RuAl (Pm-3m), Ar migration by the interstitial mechanism, at the highest saddle for diffusion in three dimensions, Ar next to 2 Al and 4 Ru | r²SCAN | minimum Ar-Al distance 2.18 Å | minimum Ar-Ru distance 2.23 Å | separation of the argon atom from the closest ideal Ar-neighboring aluminum lattice site 1.52 Å | jump length λ of the argon atom 0.94 Å
amorphous InGaZnO4, Ga atom (with a share of the trapped electrons; neighbours O at 1.85, 1.88 and 1.90 Å; nearest metal In at 2.62 Å; 1.63 Å from the defect) at an O vacancy (charge 0; the missing O was bonded to 1 In, 1 Ga and 1 Zn; nearest metals In at 1.6 Å, Ga at 1.6 Å, Zn at 2.7 Å, Zn at 3.1 Å and Ga at 3.4 Å) | LAK on r²SCAN geometries (remark: such values missed their lab check; a learned potential made the glass; the sign means little, as η is near 1) | nuclear quadrupole coupling constant C_Q of ⁷¹Ga 13.7 MHz | asymmetry parameter η of the electric field gradient tensor 0.93
clean Ge(001)-2×1, reaction GaCl3(g) → GaCl2* + Cl* (dissociative adsorption; the two halves go to opposite ends of two neighbouring dimers) at whichever two nearby dimer atoms give the lowest path (bare Ge and bare Ge), 2.56 nm² cell | HSE06-D3(BJ)//r²SCAN+rVV10 (remark: not checked against measurements) | adsorption energy of the reactant before it reacts (negative values mean binding) -2.32 eV | reaction energy at the most stable site found, from separated reactants to product -1.94 eV
monoclinic HfO2 (P21/c, no. 14), molybdenum at an interstitial site (Mo(i)), ground-state structure at each charge state q | HSE (remark: the supercell may bias an open shell's anisotropy; not checked against measurements) | strain derivative of the defect formation energy, dE_f/dε, for biaxial tension in the (001) plane, q = +1, E_F at the VBM -77 meV/% | strain sensitivity of the charged-state formation energy at the VBM, q = +1, uniaxial tensile stress along [100], signed per unit tensile strain -73 meV/%
(2×1)-reconstructed Si(100) surface with each dimer atom capped by one F, Cl atom (bonded to Mo; one of 2 alike) of intact adsorbed MoO2Cl2, coverage = 0.85/nm2 | r²SCAN ΔSCF on r²SCAN+rVV10 geometries (remark: its lab check passed, but had no case like this; a bond of the surface opens; less sure, as electrons probably drifted into a level that the hole pulls down) | Cl 2p3/2 core-level binding energy (CLBE, from the surface's pre-adsorption vacuum level, aligned to one measured peak) 204.75 eV
W at the coincidence interface of Ru(0001) with Ti(0001), one solute atom per 1.01 nm², matched at 16:13 surface cells, rotated by 13.9°, Ti strained by 2.2% and 2.2% | r²SCAN (remark: this method missed its lab check; an idealized interface, with no sites tried inside the Ti; the conductor would break within itself first) | change in ideal work of separation per segregant atom, Rice-Wang thermodynamic model, segregant on the Ti fracture surface (negative if embrittling) 3.03 eV | W_sep(segregated) − W_sep(clean), solute on the Ti free surface 0.48 J/m^2
solution-phase equilibrium C6H8O7 + [Hf(OH)2(H2O)6]²⁺ ⇌ [Hf(C6H6O7)(H2O)5]²⁺ + 3 H2O (solvent: water), ligand, in any protonation state: citrate | PBE0-D3(BJ)/SMD//B3LYP-D4 with no outer waters (remark: not checked against measurements, and ωB97M-V/SMD's mean absolute error on binding constants is 8.1 log units) | log10(K_eq) at T = 25 °C 11.7
SiO2 on InGaZnO4 (both amorphous), Si atom (bonded to 4 O at 1.59 to 1.63 Å; 2.7 Å from the defect's centre; 2.2 Å into the amorphous SiO2 from the interface) at an O vacancy (charge +2; 3.0 Å into the amorphous SiO2 from the interface) in a stack | PBEsol ΔSCF on HSE06 geometries (remark: atoms' shifts narrowly missed their lab check; one small model of the interface; includes a wider rearrangement of the stack; atoms move off their sites; the frozen core made Si's shifts 12% too large in test molecules; not converged with the cell's size) | Si 2p chemical shift relative to the same atom in the absence of the defect 0.29 eV | Si 2p binding-energy shift excluding final-state screening, vs. the same atom with no defect 0.27 eV
In-Ga-Zn oxide (amorphous, 10:1:1 metal atomic ratio), In atom (bonded to 5 O and 1 H; to 6 O without the defect; 2.21 Å from the defect) at an O vacancy holding one H (charge -1; as H on metal; the missing O was bonded to 4 In; nearest metals In at 2.2 Å, In at 2.2 Å, In at 2.2 Å, In at 2.3 Å and In at 3.6 Å) | LAK on r²SCAN geometries (remark: such values missed their lab check, which had only other elements; a learned potential made the glass; it may ionize in a larger cell; metals trap two of the electrons, and in HSE06 such forms are almost never as stable as charge +1; the sign means little, as η is near 1) | ¹¹⁵In NQCC (C_Q) -226 MHz
NH/TiN(111) (1 ML, adsorbed at the next-layer N sites), MoCl5 adsorbed, cell footprint 0.93 nm² | RPBE//r²SCAN+rVV10 (remark: not checked against measurements; crowded by its periodic images; the adsorbed molecule is an ion) | molecular ΔE_ads (negative for binding) -0.94 eV
amorphous Ga-Zn oxide (Ga:Zn = 2:1), O atom (bonded to 2 Ga and 1 Zn at 1.89 to 2.03 Å), defect-free, quenched sample 1 | r²SCAN with semicore states (remark: such values missed their lab check; a learned potential made the glass) | oxygen-17 quadrupolar coupling C_Q 3.80 MHz
cleavage of the Ge–H bond in the SiGe cluster model GeH(SiH3)(OH)-H by aqueous F⁻, 3 added explicit waters, c(etchant) = 1 mol/L, along the associative path | PBE0-D3(BJ)/SMD//B3LYP-D4 (remark: this method missed its lab check; rough, as its top isn't a saddle; ωB97M-V's barriers for Ge and SiGe are far above those from measured etch rates) | activation free energy at 25 °C (largest rise from the reactants or any earlier minimum) 145.5 kJ mol⁻¹ | log10 of the reaction rate per bond in 1/s from the Eyring equation at 25 °C with 1 M etchant -12.7
hydroxylated α-cristobalite SiO2(101) (4.9 OH/nm², single silanols), etch step (*O)2SiF2 + HCl(g) + NH3(g) → (*O)SiClF2 + *OH + NH3(g) (HCl breaking the Si-O back bond, with NH3 as the proton's relay; once the site has reacted with 1 HF), computational cell spanning 1.63 nm² in the surface plane | r²SCAN+rVV10 | new Si-Cl bond length in the product 2.01 Å | new O-H bond length in the product 0.96 Å
tetragonal (P42/nmc) Hf0.5Zr0.5O2 with Sr on 6.25% of the cation sites and compensating vacancies on 3.12% of the O sites, clamped to the polar phase's (111) plane at 0% biaxial strain, in its own lowest orientation, one quasi-random Hf15Zr15Sr2O62 cell | r²SCAN (remark: the same calculation in r2SCAN+rVV10 missed its lab check; the tetragonal cell is distorted, and is tetragonal only on average) | mean static dielectric constant at fixed strain 35.3 | static ε^S_33 in the film frame, fourfold axis at ~55° to the film normal 38.9 | smallest principal value of ε_r^S (static) 25.2 | intermediate principal clamped static permittivity ε^S 38.2 | maximum principal value of the clamped static dielectric tensor (constant strain) 42.7
AlN(0001), with OH on three in four of the top Al atoms and H2O on the rest, band of the O-H stretch of hydrogen-bonded OH2 bonded to Al (the 2nd highest in wavenumber of 6 such; one mode per cell), 1.0 nm² cell | GGA-PBEsol (remark: not checked against measurements; the slab has an unscreened polarization field; rough, from few k-points) | infrared intensity per cell, sum of the two in-plane polarizations 2300 km/mol
gaseous H2O2, name: hydrogen peroxide | ωB97X-D3(BJ) | zero-point energy correction 0.735 eV